Calculations on CsLuO2 in R-3m with PBEsol yield a static dielectric constant κ of 19.5.
Calculations on Cd1 Mg2 Te4 Zn1 in Pmm2 (strained +3.38% in shear between [010] and [100]) with PET-OMAD-S (machine-learned potential) yield a strain energy of 0.943 meV per atom and a shear stress of 0.282 GPa.
With PET-OMat-S+D3(BJ) (machine-learned potential), we obtain for Br3 Cd1 Cl3 Rb1 Sb1 in P1 (remark: doubtful: it relaxed to a cell whose proportions differ from the given one's by over 8%) a formation energy from the elements of -1.34 eV/atom.
Calculations on LiCdSeCl in R3m with PBEsol yield a polarization-averaged long-wavelength refractive index of 2.162.
With PBEsol, we obtain for F6 Pb1 Ti1 in Fm-3m a static dielectric constant κ of 13.4.
With HISS, we obtain for Mg1 Pb3 Se4 in P4/mmm an atomic volume of 27.3 Å^3/atom.
Calculations on FeSi-type RuSi (+0.5% [110] uniaxial strain) with r2SCAN (remark: without LO-TO splitting) yield a maximum zone-center phonon frequency (no LO-TO splitting) of 447 cm^-1.
With r²SCAN+SOC, we obtain for As3 Ga3 N1 Sb1 in Amm2 an average DOS within approximately ±0.2 eV of the Fermi level of 0.328 states/eV per atom.